DFT results

| Compound | Space group | System | Theory | Result |
|---|---|---|---|---|
| inverse perovskite La₃InO | - | uniaxially strained by +2.25% along [110] | SevenNet-l3i5 (machine-learned potential) | energy relative to the unstrained cell 1.900 meV/atom; uniaxial stress, positive in tension 1.002 GPa |
| Mg₂CdZnSe₄ | P4̄m2, No. 115 | -2% (110) biaxial strain | DFT-PBEsol | energy relative to the unstrained cell 3.271 meV/atom; mean in-plane stress, positive in tension -1.042 GPa |